Simulation summary

Q: What does DFT (PBEsol) give for Ti<sub>2</sub>Mn<sub>3</sub>Si (space group P6<sub>3</sub>/mmc)?
A: The lattice constant a is 4.712 Å, the lattice constant c is 7.715 Å, the density is 6.461 g/cm³, the mean distance to the nearest neighbour is 2.442 Å and the shortest distance between two atoms is 2.250 Å.

Task: estimate the DFT (r2SCAN) result for Rb<sub>2</sub>SnTe<sub>5</sub> (space group Cm).
Answer: lattice constant a 15.73 Å, lattice constant b 12.63 Å and lattice constant c 12.40 Å

Q: What does DFT (r2SCAN) give for LaAg<sub>2</sub>AlIn (space group P4/mmm)?
A: The lattice constant a is 4.613 Å, the lattice constant c is 10.85 Å, the density is 7.140 g/cm³, the mean distance to the nearest neighbour is 2.815 Å and the mean distance from Al to its 5 nearest neighbours is 2.616 Å.

Q: What does DFT (PBEsol) give for Ti2VO6 (space group P42/mnm)?
A: The lattice constant a is 4.574 Å and the lattice constant c is 8.696 Å.

Task: estimate the DFT (r2SCAN) result for As incorporated on the Ge sublattice in YNi<sub>2</sub>GeP (space group I4mm) (substituted fraction x = 1/5).
Answer: lattice constant a 3.932 Å, lattice constant c 9.625 Å, mean distance from the doped site to its 5 nearest neighbours 2.385 Å and change in volume per atom -0.004 %

Task: estimate the DFT (r2SCAN) result for CaMgCu (space group Pbcm).
Answer: lattice constant a 5.777 Å, lattice constant b 7.895 Å and lattice constant c 6.044 Å

Q: What does DFT (r2SCAN) give for La3PbC (space group Pm-3m)?
A: The lattice constant a is 5.241 Å.

Q: What does DFT (r2SCAN) give for Se substituting for Br (site 2 of 2) in Cs5HBr4 (space group Fmmm) (1 in 12)?
A: The lattice constant a is 7.303 Å, the lattice constant b is 7.224 Å, the lattice constant c is 35.87 Å and the change in volume per atom is 0.880 %.

Q: What does DFT (r2SCAN) give for CaYAuGe (space group F-43m)?
A: The lattice constant a is 7.184 Å.

Task: estimate the r2SCAN+rVV10 result for Na incorporated on the W sublattice in 2H-WTe<sub>2</sub> (substituted fraction x = 1/8).
Answer: lattice constant a 3.552 Å, lattice constant c 14.56 Å, mean distance from the doped site to its 6 nearest neighbours 2.929 Å and change in volume per atom 3.201 %

Task: estimate the DFT (r2SCAN) result for Ir incorporated on the Ge sublattice in GeS<sub>2</sub> (space group I-42d) (x_Ir = 25%).
Answer: lattice constant a 5.873 Å, lattice constant c 8.472 Å, mean distance from the doped site to its 4 nearest neighbours 2.224 Å and change in volume per atom 0.496 %

Task: estimate the DFT (r2SCAN) result for Hf incorporated on the Au sublattice in β-Ti<sub>3</sub>Au (substituted fraction x = 1/8).
Answer: lattice constant a 5.108 Å, mean distance from the doped site to its 12 nearest neighbours 2.896 Å and change in volume per atom 1.415 %